Calculated properties

| compound | space group | case | theory | remark | result |
|---|---|---|---|---|---|
| initially bare Rh(111), after adsorbing 1.3 S per nm² | - | removal of one surface atom as Rh(g), 0.75 nm² cell | rev-vdW-DF2//r2SCAN+rVV10 | not checked against measurements; an upper bound; its electronic state is in doubt; r2SCAN+rVV10's magnetism here may be an artefact | removal energy (at the easiest site found, with any ligands taken from the surface) 7.76 eV |
| isolated Li atom on suspended defect-free single-layer 2H-WSe2, strained 6% biaxially in tension | - | where the adatom comes to rest | r2SCAN+rVV10 | this method missed its lab check | distance from the sheet's mid-plane 3.02 Å |
| reaction Si3H8* → SiH3SiHSiH3* + H* on Si-terminated C54-TiSi2(111) precovered with 3.9 (Cp) per nm² | - | in-plane cell area 1.82 nm² | rev-vdW-DF2 | this method missed its lab check on clean surfaces' barriers; the layer has a lower arrangement that the search missed; the surface itself rearranges; the layer rearranges into a higher form than its reference, and a lower one may exist; the barrier may be too low, as DFT didn't follow the whole path; the clean surface was searched harder than the layer; it binds differently on the clean surface; the clean surface's cell may differ in width; the clean surface's value is doubtful | energy of the transition state less that on the clean surface, both relative to the gas 2.37 eV |
| bimolecular gas-phase exchange WBr5 + SiH2I2 → WBr4I + SiH2BrI | - | - | ωB97X-D3(BJ) | - | activation entropy at 298 K and 1 bar (from separated reactants, doublet path) -197.3 J/(mol K); zero-point contribution to the activation enthalpy (from separated reactants, doublet path) 2.6 kJ/mol |
| hexagonal gallium nitride | - | pair made of a H interstitial and a Sn-on-Ga substitution (H_i–Sn_Ga), charge +1, spin 1/2, about Cs symmetry, nucleus: Ga with 4 N at 1.93 to 1.97 Å, 3.2 Å from the atom with the most spin | DD-PBE0 on HSE06 geometries | this charge is never the stable one | quadrupole coupling eQVzz/h of ⁶⁹Ga 7.10 MHz; net spin on the atom (in its Voronoi cell) 0.001 electrons |
| OH⁻-mediated Si–O bond scission in the SiO2 model cluster Si(OSiH3)F2-OSiH3 in water | - | 1 M etchant, 6 more waters treated explicitly, associative channel | PBE0-D3(BJ)/SMD//B3LYP-D4 | this method missed its lab check | Gibbs energy barrier at 25 °C (largest rise from the reactants or any minimum reached first) 66.2 kJ/mol; log10 of the Eyring rate per bond in s⁻¹ (25 °C, 1 mol/L of etchant) 1.2 |
| solid Pd(C10H5F7NO)2 (C10H5F7NO has SMILES [O-]C(=Cc1ccccn1)C(F)(F)C(F)(F)C(F)(F)F) | - | molecular crystal, space group P21/c, Z = 2 in the primitive cell | rev-vdW-DF2 | - | lowest optical phonon wavenumber at Γ 23 cm-1 |
| aqueous cleavage of the Si-O bond of Si(CH3)2-O in the ring Si(CH3)2O(SiH2O) (a cluster model of a low-k organosilicate) by water (helped by H3PO4) | - | 1 M etchant, 3 more waters treated explicitly, associative channel | PBE0-D3(BJ)/SMD//B3LYP-D4 | this method missed its lab check | Gibbs energy of the reactant complex relative to the separated reactants (25 °C) 19.4 kJ/mol; Gibbs energy of the intermediate relative to the separated reactants (adduct, 25 °C) 35.1 kJ/mol; Gibbs energy of the second transition state relative to the separated reactants (Si-O breaks and 2 H transfers, 25 °C) 44.1 kJ/mol |
| (101)-oriented α-cristobalite SiO2 with surface concentrations of 2.4 × 10¹⁴ OSi(CH3)3/cm² and 2.4 × 10¹⁴ OH/cm² | - | C atom (in a molecule with no bond to the surface; bonded to 2 H, O and C; one of 4 alike) of intact adsorbed Si(OEt)4, adsorption density 0.61 nm⁻² | HSE06 ΔSCF on r2SCAN+rVV10 geometries | not checked against measurements; one of several forms of this termination | core-level C 1s binding-energy shift (relative to C bonded to 2 H, O and C in gaseous Si(OEt)4) -0.64 eV |
| hydroxylated m-HfO2(001) with 7.6 bridging OH per nm² | - | reaction O-H* + (O)2GaMe* → (O)3Ga* + CH4 (later ligand exchange; following O-H* + GaMe3 → O-GaMe2* + CH4 and then O-H* + O-GaMe2* → (O)2GaMe* + CH4; the grafted Ga is bonded to three O of the surface), in-plane supercell area of 1.06 nm² | r2SCAN+rVV10 | not checked against measurements | reaction energy (to the separated products, at the best site found) 1.37 eV |
| Ge–Si bond oxidation in GeH(OH)2-SiH3 (SiGe cluster model) by aqueous H2O2 | - | explicit solvation by 3 extra waters, 1 molar etchant, oxidation in more than one elementary step | PBE0-D3(BJ)/SMD//B3LYP-D4 | this method missed its lab check; in ωB97M-V/SMD it lies below a neighboring minimum, so is no barrier from that side | Gibbs energy of the second transition state relative to the separated reactants (Ge-Si breaks, 25 °C) 74.7 kJ/mol |
| thermal ALD of Mo2N on Mo/N-terminated β-Mo2N(001) from MoO2Cl2, then (CH3)3CNH2 | - | doses: 10 Pa for 2 s then 100 Pa for 10 s, with 5 s purges | a mean-field microkinetic model on r2SCAN+rVV10//rev-vdW-DF2 (worse than guessing on published processes) | this model missed its lab check; the model lacks some of a nitride's states, so a lack of growth may be false; no growth of Mo2N, with solid MoO2 favoured; that may be false, as this functional puts deposition too far uphill | net Mo growth per cycle (100 °C) 0.00 atoms/nm²; net N growth per cycle (100 °C) 0.00 atoms/nm²; net Mo growth per cycle (200 °C) 0.00 atoms/nm²; net N growth per cycle (200 °C) 0.00 atoms/nm²; net Mo growth per cycle (300 °C) 0.00 atoms/nm²; net N growth per cycle (300 °C) 0.00 atoms/nm² |
| elementary step CH3CH(CH3)NCHCNCH(CH3)CH3* → CH3CH(CH3)NCHCNC(CH3)CH3* + H* at the Co/Si-terminated (110) surface of CoSi2 | - | - | RPBE//rev-vdW-DF2 | - | activation barrier from the adsorbed reactant 1.29 eV |
| m-zirconia | - | vanadium-on-Zr substitution, energetically preferred configuration in each charge state | HSE06 | the supercell may bias an open shell's anisotropy; not checked against measurements | slope of the formation energy with tensile biaxial strain in the (001) plane (charge -1, Fermi level at the valence band top) 24 meV/%; slope of the formation energy with tensile strain under uniaxial stress along [100] (charge -1, Fermi level at the valence band top) -21 meV/% |
| wurtzite AlN | P63mc | C on N's site next to Ti on Al's site, charge 0, atom: C with 1 Ti at 1.90 Å and 3 Al at 1.94 Å, part of the defect | r2SCAN ΔSCF | such values missed their lab check | core-level C 1s binding-energy shift (relative to C on N's site at charge -1) 1.27 eV; initial-state part of the C 1s shift (relative to C on N's site at charge -1) 1.45 eV; final-state (screening) part of the C 1s shift (relative to C on N's site at charge -1) -0.18 eV |
| bixbyite indium oxide | - | pair made of interstitial O and a Mo-on-In substitution (O_i–Mo_In), charge +1, C1 symmetry, local vibrational mode: the highest of 6, mainly a stretch of Mo-O | HSE06 at r2SCAN's lattice | its lab check passed, but had no case like this | harmonic wavenumber 870 cm-1 |